First-principles data

r2SCAN molecular dynamics gives a recoiling F atom in AlF3 (α-AlF3 structure, bonded to 2 Al, 176-atom cell at 0 K, kicked along [0.86 0.14 -1 0.32], 29° from pointing at a bonded neighbour, on a line that passes 0.9 Å from the Al atom 1.6 Å ahead) (remark: not checked against measurements; from the kinematics of one head-on collision with a free atom) a threshold Xe ion energy for any lasting displacement damage of 64.3 eV and an E_min of electrons to transfer Ed (any surviving defect) of 205 keV.
r2SCAN molecular dynamics gives a recoil event initiated on the gallium sublattice of GaN (P63mc) (wurtzite structure, bonded to 4 N, 192-atom cell at 0 K, kicked along [-0.73 1 -0.27 -0.28], 43° from pointing at a bonded neighbour, on a line that passes 1.0 Å from the N atom 3.6 Å ahead) (remark: not checked against measurements; the damage is inferred, as a replacement chain ran right across the periodic cell; from the kinematics of one head-on collision with a free atom) a threshold Xe ion energy for any lasting displacement damage of 65.1 eV and an E_min of electrons to transfer Ed (any surviving defect) of 964 keV.
r2SCAN molecular dynamics predicts that a recoil event initiated on the oxygen sublattice of MgO (Fm-3m) (bonded to 6 Mg, 184-atom cell at 0 K, kicked along [0.63 1 -0.58], 40° from pointing at a bonded neighbour, on a line that passes 0.9 Å from the Mg atom 3.5 Å ahead) (remark: this method missed its lab check in oxides; from the kinematics of one head-on collision with a free atom) has a threshold Xe ion energy for any lasting displacement damage of 200 eV and an E_min of electrons to transfer Ed (any surviving defect) of 405 keV.
r2SCAN molecular dynamics gives a recoiling P atom in GaP (F-43m) (bonded to 4 Ga, 144-atom cell at 0 K, kicked about 3° off [111], 68° from pointing at a bonded neighbour, on a line that passes 2.0 Å from the Ga atom 4.0 Å ahead) (remark: not checked against measurements; from the kinematics of one head-on collision with a free atom) a threshold Xe ion energy for any lasting displacement damage of 18.5 eV and an E_min of electrons to transfer Ed (any surviving defect) of 141 keV.
r2SCAN molecular dynamics predicts that a recoiling N atom in Si2N2O (sinoite structure, axes c < b < a, bonded to 3 Si, 200-atom cell at 0 K, kicked about 3° off [001], 63° from pointing at a bonded neighbour, on a line that passes 0.2 Å from the N atom 4.8 Å ahead) (remark: this method missed its lab check in oxides; from the kinematics of one head-on collision with a free atom) has a threshold Xe ion energy for any lasting displacement damage of 169 eV and an E_min of electrons to transfer Ed (any surviving defect) of 293 keV.